Task: estimate the r²SCAN+rVV10 result for P42/nmc tetragonal HfO2 containing 3.12% barium and 3.12% tungsten on the metal sites (stress-free, one quasi-random Hf30BaWO64 cell) (remark: not checked against measurements; the tetragonal cell is distorted, and is tetragonal only on average).
Answer: Hill bulk modulus 193 GPa and Hill shear modulus 68 GPa

Task: estimate the rev-vdW-DF2 result for a bilayer of PtSSe (S-Pt-Se from the bottom) on PtSSe (Se-Pt-S from the bottom) midway between AcB CaB and AcB AbC stacking (sites lettered from the bottom, anions in capitals) (remark: not checked against measurements; sensitive to the choice of valence shells).
Answer: energy relative to AcB CaB stacking 29.23 meV per unit cell and interlayer spacing between the facing atomic planes 2.834 Å

Task: estimate the LC-ωPBE-D3(BJ)/SMD//B3LYP-D4 result for the aqueous oxidation of the Si-As bond of SiH2(OH)-AsH2 (a cluster model of arsenic-doped silicon) by H2O2 with HF (3 further explicit waters, etchant at 1 mol/L, its parts already together, an alternative to the lowest path found, multistep oxidation) (remark: this method missed its lab check).
Answer: Gibbs energy barrier at 25 °C (largest rise from the reactants or any minimum reached first) 101.1 kJ/mol

Q: What does DFT (r2SCAN) give for V_N-mediated In_N diffusion in TiTaN2 [I4_1/amd] (an ordered alloy)?
A: The Bader charge of In (at the transition state) is -0.57 e, the magnetic moment of In (at the transition state) is 0 μB, the relaxation volume (at the transition state) is 22.5 Å³, the shortest In-N distance (at the transition state) is 2.23 Å, the shortest In-Ti distance (at the transition state) is 2.41 Å and the shortest In-Ta distance (at the transition state) is 2.49 Å.

Task: estimate the LC-ωPBE-D3(BJ)/SMD//B3LYP-D4 result for H3PO4-induced splitting of Zr(OH)3-OZr(OH)3 (ZrO2 model cluster) at its Zr–O bond under aqueous conditions (1 further explicit water, etchant at 1 mol/L, a path on which the metal first binds the new group) (remark: this method missed its lab check; in ωB97M-V/SMD it lies below a neighboring minimum, so is no barrier from that side; includes the metal's uptake of water; the metal may hold too few waters; forms with a further bridge, which can be much lower, were left out).
Answer: Gibbs energy of the first transition state relative to the separated reactants (Zr-O forms, 25 °C) -46.1 kJ/mol

Q: What does HSE06 on r²SCAN geometries give for B interstitial at the vacancy-type Frank partial in silicon (Si) [Fd-3m] (Burgers vector 1/3⟨111⟩, line along ⟨110⟩, fault plane (111), core structure: 5/7 ring, with every atom fourfold, one defect per 15.4 Å of line) (remark: the same calculation in r2SCAN missed its lab check)?
A: The binding energy to the dislocation (positive if they attract, Fermi level 0.17 eV above the valence band) is 1.87 eV and the binding energy to the dislocation (positive if they attract, Fermi level 0.92 eV above the valence band) is 2.88 eV.

Task: estimate the hybrid DFT (HSE06) result for Cl on C's site next to Sc on Si's site in 4H-SiC [P63mc] (4H polytype, charge -1, spin 1/2, on the hexagonal site of C and the quasi-cubic site of Si, about C1 symmetry, nucleus: Si with 4 C at 1.88 to 1.89 Å and 1 Si at 2.63 Å, 2.63 Å from the atom with the most spin).
Answer: net spin on the atom (in its Voronoi cell) 0.059 electrons, net s spin on the atom (in its PAW sphere) 0.005 electrons, net p spin on the atom (in its PAW sphere) 0.004 electrons and net d spin on the atom (in its PAW sphere) 0.014 electrons

Task: estimate the PBEsol on HSE06 geometries result for the point defect In_Hf in hafnium dioxide (HfO2) [Pca2_1] (charge -2, spin 1/2, about C1 symmetry, nucleus: O with 3 Hf at 2.08 to 2.17 Å, 2.53 Å from the atom with the most spin) (remark: this charge is never the stable one; the electron may be partly the host's own; the sign means little, as η is near 1).
Answer: quadrupole coupling eQVzz/h of ¹⁷O -1.30 MHz

Q: What does optB88-vdW//rev-vdW-DF2 give for atomic Al adsorbed on Al/Rh-terminated RhAl(110) precovered with 5.9 Cl per nm² (1.01 nm² cell) (remark: the same calculation in rev-vdW-DF2 missed its lab check on clean surfaces; an adsorbed state may be short-lived)?
A: The formation energy (against Al(s)) is -0.18 eV and the change in adsorption energy from the clean surface (positive if weaker) is 0.46 eV.

Q: What does B3LYP-D4/C-PCM give for the second transition state in the aqueous cleavage of the Si-O bond of Si(OSiH3)(OH)2-OH (a cluster model of SiO2) by H2F3⁻ (3 further explicit waters, etchant at 1 mol/L, associative path; at this point: Si-O breaks)?
A: The Si-O distance (bond to the leaving group) is 2.259 Å and the magnitude of the imaginary frequency is 144 cm-1.

Task: estimate the ωB97M-V/C-PCM//B3LYP-D4 result for the aqueous cleavage of the Si-O bond of Si(OSiH3)2(SiH3)-OSiH3 (a cluster model of silicon's native oxide) by HF with H3O⁺ (3 further explicit waters, etchant at 1 mol/L, its parts already together, associative path) (remark: this method missed its lab check).
Answer: Gibbs energy of the reactant complex relative to the separated reactants (25 °C) 49.2 kJ/mol

Q: What does DFT (r2SCAN) give for Y on Zr's site next to Y on Zr's site in monoclinic ZrO2 [P21/c] (charge 0) (remark: such values missed their lab check)?
A: The initial-state O 1s binding-energy shift from the perfect crystal (one atom 3.1 Å from the defect's centre, the 3rd highest in value of 3 sorts there) is -0.24 eV, the initial-state O 1s binding-energy shift from the perfect crystal (one atom 3.1 Å from the defect's centre, the 2nd highest in value of 3 sorts there) is -0.12 eV, the initial-state O 1s binding-energy shift from the perfect crystal (one atom 3.1 Å from the defect's centre, the highest in value of 3 sorts there) is 2.62 eV, the initial-state O 1s binding-energy shift from the perfect crystal (one atom 3.2 Å from the defect's centre) is -0.18 eV, the initial-state O 1s binding-energy shift from the perfect crystal (one atom 3.9 Å from the defect's centre) is -0.12 eV and the initial-state O 1s binding-energy shift from the perfect crystal (one atom 4.0 Å from the defect's centre) is 0.02 eV.

Task: estimate the r²SCAN+rVV10 result for one Kr atom in amorphous TiSi2O6 (at one cell's lowest site, centred 2.73 Å from the nearest atom of the undisturbed glass, closest contact Kr to O 2.98 Å) (remark: not checked against measurements; a learned potential made the glass; bonds of the glass change; counted from a lower form of the glass).
Answer: solution energy (from the free gas, negative if bound) 0.12 eV and zero-point correction to the solution energy 0.02 eV

Q: What does rev-vdW-DF2//r²SCAN+rVV10 give for the removal of one surface atom as CCl2(g) on Cl-covered diamond(100) at 4.0 Cl atoms/nm², starting from the clean (2×1) symmetric-dimer surface (1.01 nm² cell) (remark: not checked against measurements; an upper bound; r2SCAN+rVV10's magnetism here may be an artefact)?
A: The removal energy (at the easiest site found, with any ligands taken from the surface) is 9.05 eV.

Q: What does rev-vdW-DF2 give for CH3CH2I adsorbed on F-precovered Ru(0001) with 11.8 F atoms per nm² (1.02 nm² cell)?
A: The net Bader charge on the adsorbate is 0.56 e, the work function change on adsorption is -1.30 eV and the highest harmonic wavenumber of the adsorbate is 3122 cm-1.

Q: What does G0W0@ωB97X-D3(BJ)//ωB97X-D3(BJ) give for gaseous SnHBr3 (name: tribromohydridotin)?
A: The binding energy of occupied level 1 (counted from the highest, with levels of like energy grouped) is 11.0 eV.

Task: estimate the DFT (r2SCAN) result for diffusion of the pair of substitutional P and a vacancy on Si sites along the (011) twin boundary in MnP-type NiSi (remark: not checked against measurements).
Answer: segregation energy from the same defect in bulk NiSi (negative if bound) -0.28 eV

Q: What does rev-vdW-DF2 give for PF3/RhSi(011) (MnP-type, b < a < c setting, Si-terminated) with 15.2 Si/nm² preadsorbed (1.58 nm² cell) (remark: this method missed its lab check on clean surfaces)?
A: The adsorption energy (negative if bound) is -0.33 eV.

Task: estimate the DD-r²SCAN result for the point defect Co_i in c-boron arsenide (in the lowest form on its migration path) (remark: not checked against measurements).
Answer: relaxation volume (charge 0) 7.9 Å³

Task: estimate the RPBE//r²SCAN+rVV10 result for the reaction O-H* + ZnEt2 → O-ZnEt* + C2H6 (first ligand exchange) on GaN(0001), with OH on three in four of the top Ga atoms and H2O on the rest (1.05 nm² cell) (remark: r2SCAN+rVV10 missed its lab check on barriers; a higher saddle may lie on the way; other bonds change too; the polar slab has an unscreened field; the saddle covers only a later part of the step).
Answer: activation barrier (from the start of the path) 0.01 eV, transition-state energy (relative to the separated reactants) -1.27 eV and overall barrier (largest rise from any state to a later one, desorption included) 0.74 eV

Task: estimate the r²SCAN+rVV10//rev-vdW-DF2 result for Co(CH3CH(CH3)NCHCNCH(CH3)CH3) adsorbate on CoSi2(110) with mixed Co/Si termination (remark: the same calculation in rev-vdW-DF2 missed its lab check).
Answer: formation energy (against Co(s), CH4(g), NH3(g) and H2(g)) 6.22 eV

Q: What does HSE06 on r²SCAN geometries give for an In atom (bonded to 6 O; 3.15 Å from the defect) at interstitial H (charge +1; as a hydroxyl; nearest metals In at 2.6 Å, Ga at 2.6 Å, In at 2.7 Å, In at 3.1 Å and In at 3.2 Å) in amorphous In-Ga-Zn oxide (In:Ga:Zn = 2:1:3) (remark: such values missed their lab check, which had only other elements; a learned potential made the glass; includes a lasting rearrangement of the glass)?
A: The quadrupole coupling C_Q of ¹¹⁵In is 278 MHz.

Task: estimate the DFT (r2SCAN) result for a hydroxyl's H at interstitial H (charge -1; with two electrons trapped on metals) in amorphous In-Ga-Zn oxide (In:Ga:Zn = 5:1:3) (remark: such values missed their lab check, which had only other elements; a learned potential made the glass; most sites may ionize in a larger cell; some sites aren't minima in HSE06; most sites include a lasting rearrangement of the glass; most sites are probably less stable than at charge +1).
Answer: size of the quadrupole coupling C_Q of ²H (mean over 26 sites) 0.210 MHz, size of the quadrupole coupling C_Q of ²H (lowest of 26 sites) 0.058 MHz, size of the quadrupole coupling C_Q of ²H (highest of 26 sites) 0.299 MHz, scatter (1σ) of the size of the quadrupole coupling C_Q of ²H (over 26 sites) 0.061 MHz, size of the quadrupole coupling C_Q of ²H (mean over the 10 sites where its O is bonded to 2 In and 1 Zn) 0.212 MHz and size of the quadrupole coupling C_Q of ²H (mean over the 4 sites where its O is bonded to 3 In) 0.227 MHz

Q: What does r²SCAN ΔSCF on r²SCAN+rVV10 geometries give for a Ga atom (in CH4GaO; bonded to O and C, and to 2 O of the surface) of the adsorbed product of the step O-GaMe2* + H2O → O-GaMe(OH)* + CH4 (earlier: GaMe3 binds at O-H and loses Me as CH4) on hydroxylated β-Ga2O3(010) at a terminal OH coverage of 5.8 nm⁻² and a bridging OH coverage of 5.8 nm⁻² (coverage 0.73 per nm²) (remark: its lab check passed, but had no case like this; the product may have lower forms)?
A: The core-level Ga 2p3/2 binding-energy shift (relative to the substrate's own line) is 0.49 eV, the initial-state part of the Ga 2p3/2 shift (relative to the substrate's own line) is 0.42 eV and the final-state (screening) part of the Ga 2p3/2 shift (relative to the substrate's own line) is 0.07 eV.

Q: What does PBEsol on rescaled r²SCAN geometries give for an added boron atom in amorphous TiSi (in one cell, at the highest saddle of the easiest endless path, with nearby atoms Si 1.97, Si 1.98, Ti 2.14, Ti 2.15, Ti 2.45 Å away, without zero-point energy) (remark: not checked against measurements; for H in metallic glasses such barriers are mostly above the measured ones; a learned potential made the glass)?
A: The activation energy of permeation (per atom, from α-rhombohedral B) is 1.24 eV and the activation energy of diffusion is 2.14 eV.

Q: What does rev-vdW-DF2 give for Ta adatom on Al-precovered (17.2 per nm²), Al-terminated Al3Ta(110) (1.4 nm² cell) (remark: the surface itself rearranges; an adsorbed state may be short-lived)?
A: The net Bader charge on the adsorbate is -1.11 e, the work function change on adsorption is -0.11 eV and the highest harmonic wavenumber of the adsorbate is 139 cm-1.

Task: estimate the LAK on r²SCAN geometries result for an In atom (bonded to 5 O at 2.10 to 2.25 Å) in amorphous InGaZnO4 quenched at 3 K/ps (defect-free, quenched sample 6) (remark: such values missed their lab check, which had only other elements; a learned potential made the glass).
Answer: quadrupole coupling C_Q of ¹¹⁵In -227 MHz

Q: What does rev-vdW-DF2 give for Pd in place of one Cu atom 1.8 Å below the Cu(100) surface (remark: this method missed its lab check on pure metals)?
A: The substitution energy (Pd taken from solid Pd, Cu returned to solid Cu) is -0.35 eV and the segregation energy (from the like site 5.4 Å deep, negative if this site is favored) is 0.05 eV.

Task: estimate the HSE06-D3(BJ)//r²SCAN+rVV10 result for the etch step (*O)3SiF + HF(g) + MeOH(g) → (*O)2SiF2 + *OH + CH3OH(g) (HF breaking the Si-O back bond, with MeOH as the proton's relay) on OH-terminated amorphous SiO2 (4.1 OH nm⁻²) (at the Si that starts bonded to F at 1.58, O at 1.60, O at 1.61 and O at 1.63 Å, whose 1.63 Å bond breaks, 1.45 nm² cell) (remark: r2SCAN+rVV10 missed its lab check on barriers; one patch of a glass that a learned potential made; one site of one small amorphous model; the reference surface relaxed to a lower form; the surface is metastable, as it has a lower form).
Answer: activation barrier (from the adsorbed state) 0.74 eV, transition-state energy (relative to the separated reactants) -0.52 eV, reverse barrier (from the adsorbed products) 1.50 eV and overall barrier (largest rise from any state to a later one, desorption included) 0.74 eV

Q: What does LAK on r²SCAN geometries give for a Zn atom (bonded to 4 O; to 5 O without the defect; 2.50 Å from the defect) at an O vacancy holding one H (charge -1; as H on metal; the missing O was bonded to 1 In, 1 Ga and 1 Zn; nearest metals Ga at 1.8 Å, Zn at 2.5 Å, In at 2.6 Å, Zn at 3.0 Å and In at 3.5 Å) in a-InGaZnO (In:Ga:Zn = 4:2:3) (remark: such values missed their lab check; a learned potential made the glass; it may ionize in a larger cell; metals trap two of the electrons, and in HSE06 such forms are almost never as stable as charge +1)?
A: The quadrupole coupling C_Q of ⁶⁷Zn is 48.9 MHz.

Task: estimate the DFT-PBEsol result for Rh randomly substituted for Al in aluminum (Al) [Fm-3m] (2.9 per 100 lattice sites).
Answer: density 3.04 g/cm³ and volume change from the perfect crystal with as many sites (uncertain by 0.5 points or more) -1.6 %

Q: What does HSE06 on r²SCAN geometries give for an O atom (bonded to 2 Ga and 2 Zn; to 2 Ga and 1 Zn without the defect; 3.63 Å from the defect) at an O vacancy (charge 0; the missing O was bonded to 1 Ga and 3 Zn; nearest metals Ga at 1.6 Å, Zn at 1.7 Å, Zn at 2.6 Å, Zn at 2.8 Å and Ga at 3.2 Å) in amorphous Ga-Zn oxide (Ga:Zn = 1:5) (remark: such values missed their lab check; a learned potential made the glass)?
A: The quadrupole coupling C_Q of ¹⁷O is -3.94 MHz.